## KGaSnS₄ (space group I-4, tetragonal)
PBEsol+SOC results
calculated band gap: 2.44 eV
lab value: KGaSnS4 (cubic, Pa-3): band gap = 2.1 eV

## InAl₂P₂As (space group Cm, monoclinic)
DFT (LDA) results
calculated band gap: 1.40 eV

## Ag₂TeBr₄I₂ (space group I4/m, tetragonal)
DFT-HSE06 results
calculated band gap: 1.09 eV

## Sn₅SiO₁₂ (space group Cm, monoclinic)
DD-r2SCANH results
calculated band gap: 4.84 eV

## Hf₂N (space group I4₁/amd, tetragonal)
DFT (LDA) results
calculated band gap: 0.00 eV

## Ga₂SSe₂ (space group I4₁md, tetragonal)
PBEsol+D3 results
calculated band gap: 1.77 eV

## Nb₃Sn₂S₅Se₅ (space group P3m1, trigonal)
r2SCAN+rVV10 results
calculated band gap: 0.00 eV

## PNO2H6 (space group C2/m)
HSE06+D3(BJ) results
calculated band gap: 0.00 eV

## Ga₂Se₂Te (space group I4₁md, tetragonal)
DFT-HSE06 results
calculated band gap: 2.66 eV

## BeZn₂Te₃ (space group P3m1, trigonal), 1 GPa
LDA+U results
calculated band gap: 1.85 eV

## Sr₂AlTaO₆ (space group C2/m, monoclinic)
TASK results
calculated band gap: 4.76 eV

## AgScSO₅ (space group C2/c, monoclinic)
DFT-HSE06 results
calculated band gap: 4.34 eV

## B₂AsN (space group P-4m2, tetragonal)
DFT-HSE06 results
calculated band gap: 0.93 eV

## MnPtNi₂N (space group P4/mmm, tetragonal)
DFT-HSE06 results
calculated band gap: 0.00 eV

## Hf₃ZnAl₂ (space group P4/mmm, tetragonal)
DFT-HSE06 results
calculated band gap: 0.00 eV

## ordered In₀.₂₅Al₀.₇₅P₀.₅As₀.₅ (space group P-4m2, tetragonal), [110] axis strained uniaxially by +1%
DFT-HSE06 results
calculated band gap: 2.01 eV

## SrCaZrPbO6 (space group R3), +1.6% uniaxial strain along [1-100]
HSEsol+SOC results
calculated band gap: 3.80 eV

## NaScTi2O6 (space group R3)
Hartree-Fock results
calculated band gap: 14.04 eV

## ZnAu₂Al (space group P4/mmm, tetragonal), in the unit cell of MgAu₂Al
HISS+SOC results
calculated band gap: 0.00 eV

## SrSn₃Se₄ (space group Cmmm, orthorhombic)
r2SCAN-L results
remark: doubtful: so small a gap may close between the k-points
calculated band gap: 0.07 eV

## BaSi₄O₉ (space group C2, monoclinic), in the unit cell of PbSi₄O₉
mBJ results
calculated band gap: 7.09 eV

## BeHgS₂ (space group P-4m2, tetragonal), [001] axis strained uniaxially by -0.75%
DFT-HSE06 results
calculated band gap: 2.01 eV

## Zn₂HgSe₂Te (space group Cm, monoclinic)
DFT-HSE06 results
calculated band gap: 0.27 eV

## LaIn₂HgSi (space group I4mm, tetragonal)
BLYP results
remark: doubtful: it relaxed to a cell whose proportions differ from the given one's by over 8%
calculated band gap: 0.00 eV